formula & space group & system & functional & remark & result \\
\hline
LaB$_{4}$ & P4/mbm & - & r²SCAN & - & formation energy -0.6 eV per atom \\
Sr$_{5}$SnBr$_{6}$ & C2/m & - & HSE06 & - & calculated band gap 1.5 eV \\
Na6Si2O7 & P-1 & - & r²SCAN & - & volume 12 Å³ per atom \\
Sr$_{2}$VO$_{3}$Cl & P4/nmm & - & r²SCAN+rVV10 & - & volume 15 Å³ per atom \\
YMnFeO$_{4}$ & P2/m & - & r²SCAN & - & net magnetic moment 0.0 μB per atom \\
NiB$_{2}$O$_{4}$ & P6$_{1}$22 & - & r²SCAN+U & - & calculated least direct gap 3.18 eV \\
Y3CoRuSi3 & Cmc21 & - & r²SCAN & - & calculated band gap 0.0 eV \\
BaCuSF & P4/nmm & - & an optimally tuned hybrid (PBE-based) & - & tuned share of exact exchange at short range 25.4 %; spread of the Wannier function that it's tuned on 2.03 Å² \\
CsNiO$_{2}$ & I$\bar{4}$2d & start: r²SCAN & G₀W₀@r²SCAN & - & band gap by G0W0 from r2SCAN 1.65 eV; least direct gap within one spin by G0W0 from r2SCAN 1.72 eV; splitting of the conduction edge between the spins by G0W0 from r2SCAN 0.00 eV; splitting of the valence edge between the spins by G0W0 from r2SCAN 0.00 eV \\
CuP$_{2}$O$_{6}$ & C2/c & - & PBEsol & the magnetic order is undecided & largest atomic moment 0.67 μB; magnetisation 0.10 T; lead of parallel spins over the best other order 1 meV per magnetic atom \\
AgSn$_{3}$SbTe$_{5}$ & Cm & - & r²SCAN+rVV10 & - & density 6.73 g/cm³; energy above competing phases 19 meV/atom; cohesive energy 3.09 eV/atom \\
Mn$_{5}$Fe$_{2}$S$_{8}$ & Amm2 & - & r²SCAN+rVV10 & - & formation energy -0.9 eV per atom \\
LuZnON & P3m1 & - & r²SCAN & - & density 8.82 g/cm³; energy above competing phases 26 meV/atom; cohesive energy 5.30 eV/atom \\
BaZn(CO$_{3}$)$_{2}$ & R$\bar{3}$c & - & HSE06 & - & calculated band gap 5.9 eV \\
GdTe & Fm$\bar{3}$m & - & r²SCAN & - & shear modulus 24.2 GPa; Young's modulus 64 GPa \\
CaCu$_{3}$O$_{4}$ & Pm$\bar{3}$n & - & r²SCAN & - & formation energy -1.4 eV per atom \\